Compound; System; Method; Remark; Thermochemical reaction threshold ΔE(0 K) [eV]
gas-phase DEA reaction PtOF + e⁻ → PtO⁻ + F; -; ωB97M-V//ωB97X-D3(BJ); "not checked against measurements; unsure, as CCSD(T) disagrees; a ground state's spin is unsure"; 1.93
the gas-phase ion-pair formation e⁻ + RhH(PF3)3 → RhH(PF3)2⁺ + PF3⁻ + e⁻; -; B2GP-PLYP-D3(BJ)//ωB97X-D3(BJ); not checked against measurements; 10.40
the gas-phase dissociative ionization e⁻ + InMe2(PH3) → InMe2 + PH3⁺ + 2 e⁻; -; r²SCAN-D4//ωB97X-D3(BJ); not checked against measurements; 9.95
gas-phase DEA reaction SO2 + e⁻ → SO + O⁻; -; r²SCAN-D4//ωB97X-D3(BJ); not checked against measurements; 3.93
gas-phase dissociative ionization e⁻ + PCl2(NHtBu) → PCl(NHtBu) + Cl⁺ + 2 e⁻; -; PBE0-D3(BJ)//ωB97X-D3(BJ); not checked against measurements; 16.42
gas-phase dissociative electron attachment e⁻ + Si(OH)3(OEt) → Si(OH)3⁻ + OEt; -; CCSD(T)//ωB97X-D3(BJ); "not checked against measurements; a structure keeps a stray imaginary mode"; 4.04
TaBr3 + Br⁺ + 2e⁻ channel in the electron ionization of gas-phase TaBr4; -; PBE0-D3(BJ)//ωB97X-D3(BJ); "not checked against measurements; a ground state's spin is unsure"; 15.59
gas-phase dissociative ionization e⁻ + Sn(iPr)(NMe2) → Sn(iPr)⁺ + NMe2 + 2 e⁻; -; r²SCAN-D4//ωB97X-D3(BJ); not checked against measurements; 9.20
gas-phase dissociative ionization e⁻ + GaMe(OAc) → GaMe⁺ + OAc + 2 e⁻; -; PBE0-D3(BJ)//ωB97X-D3(BJ); not checked against measurements; 10.72
gas-phase dissociative electron attachment e⁻ + TaF5(NHMe2) → TaF4(NHMe2) + F⁻; -; PBE0-D3(BJ)//ωB97X-D3(BJ); not checked against measurements; 2.94
gas-phase dissociative electron attachment e⁻ + MoO2Cl(OEt) → MoOCl(OEt) + O⁻; -; r²SCAN-D4//ωB97X-D3(BJ); not checked against measurements; 5.15
gas-phase dissociative ionization e⁻ + SiBr(NMe2)2 → Si(NMe2)2⁺ + Br + 2 e⁻; -; ωB97M-V//ωB97X-D3(BJ); not checked against measurements; 9.61
CH2 + N⁺ + 2e⁻ channel in the electron ionization of gas-phase H2CN; parent molecule: methaniminyl radical; r²SCAN-D4//ωB97X-D3(BJ); not checked against measurements; 21.03
gas-phase dissociative electron attachment e⁻ + AlMe2(vinyl) → AlMe(vinyl) + CH3⁻; -; B2GP-PLYP-D3(BJ)//ωB97X-D3(BJ); not checked against measurements; 3.52
gas-phase dissociative ionization e⁻ + GeH2Et2 → GeHEt2 + H⁺ + 2 e⁻; -; B2GP-PLYP-D3(BJ)//ωB97X-D3(BJ); not checked against measurements; 17.12
CH3⁻ formation from C3H6 by gas-phase DEA with loss of neutral C2H3; parent molecule: propene; CCSD(T)//ωB97X-D3(BJ); not checked against measurements; 4.22
the gas-phase dissociative ionization e⁻ + GeMe3(OtBu) → GeMe3 + OtBu⁺ (rearranged) + 2 e⁻; -; r²SCAN-D4//ωB97X-D3(BJ); not checked against measurements; 9.70
gas-phase dissociative electron attachment e⁻ + SnCl2(OtBu) → SnCl(OtBu)⁻ + Cl; -; PBE0-D3(BJ)//ωB97X-D3(BJ); not checked against measurements; 0.80
the gas-phase ion-pair formation e⁻ + BO(OH) → B(OH)⁺ + O⁻ + e⁻; -; ωB97M-V//ωB97X-D3(BJ); not checked against measurements; 15.89
fragmentation of an isolated WO2(OH)2 molecule into WO2(OH)⁻ and OH upon electron attachment; -; B2GP-PLYP-D3(BJ)//ωB97X-D3(BJ); not checked against measurements; 3.07
gas-phase SH⁺ formation via e⁻ + Ta(SH)4 → Ta(SH)3 + SH⁺ + 2e⁻; -; CCSD(T)//ωB97X-D3(BJ); "not checked against measurements; a ground state's spin is unsure"; 13.96
gas-phase dissociative ionization e⁻ + AlH2(NMe2) → AlH2⁺ + NMe2 + 2 e⁻; -; ωB97M-V//ωB97X-D3(BJ); not checked against measurements; 11.08
gas-phase dissociative ionization e⁻ + InHMe2 → InHMe + CH3⁺ + 2 e⁻; -; r²SCAN-D4//ωB97X-D3(BJ); not checked against measurements; 12.60
gas-phase ion-pair formation e⁻ + TaF5(py) → TaF5⁻ + pyridine⁺ + e⁻; py: pyridine; PBE0-D3(BJ)//ωB97X-D3(BJ); not checked against measurements; 9.23